Computed values

Task: estimate the r²SCAN result for V7O12 (R-3, No. 148).
Answer: ΔH_f -2.66 eV per atom

Q: What does r²SCAN give for Fe2CoNi (P2/m, No. 10)?
A: The ΔH_f is -0.12 eV per atom.

Task: estimate the r²SCAN result for KTaO3 (potassium tantalate) (Pm-3m, No. 221).
Answer: electron effective mass in the lightest direction 0.46 m_e, largest principal value of the conduction-band effective mass tensor 0.46 m_e, interband spacing to the next-higher band at the electron band edge 0.00 eV, smallest splitting between the lowest and next conduction bands near the conduction band minimum 0.00 eV, energy separation between the CBM and the opposite-spin conduction band edge 0.00 eV and effective hole mass m_h* along the direction of smallest mass 2.02 m_e
When it is measured, the electron mass is 0.69 m_e (perovskite).

Q: What does r²SCAN give for the (0001) surface of GdNb3O6 (P6322) (remark: may be polar)?
A: The surface energy σ is 2.01 J/m^2.

Task: estimate the r²SCAN result for TiRu2Te (Fm-3m, No. 225).
Answer: shear elastic modulus 25.6 GPa and Young's modulus 73.6 GPa

Q: What does HSEsol give for MgH2 (Pa-3)?
A: The calculated VBM–CBM gap is 3.49 eV.

Q: What does HSE06 give for MgTiWO6 (R3, No. 146)?
A: The calculated VBM–CBM gap is 4.50 eV.

Task: estimate the r²SCAN result for LaZn10Al (I4_1/amd, No. 141).
Answer: ρ_calc 7.16 g cm⁻³, energy relative to competing phases 7 meV per atom, E_coh per atom 2.11 eV per atom and total density of states (TDOS) at E_F 0.31 per eV per atom

Q: What does r²SCAN give for Cs3KRe2N6 (Cm, No. 8)?
A: The calculated direct gap E_g^dir is 1.92 eV.

Task: estimate the r²SCAN result for CaWN2 (P6_3/mmc, No. 194).
Answer: r2SCAN full-QHA average linear CTE at 300 K 5.2 ppm/K, percentage of the positive CTE contribution offset by negative-Grüneisen modes at 300 K (r2SCAN) 0.00 % and phonon thermal conductivity divided by linear expansion coefficient at 300 K from r2SCAN 12.84 MW/m

Task: estimate the r²SCAN result for the (01-11) face of LuCuZnAsP (P3m1, No. 156).
Answer: surface energy σ 0.65 J/m^2

Task: estimate the r²SCAN result for Nb7Bi (P4/nmm).
Answer: magnetic moment 0.00 μB/atom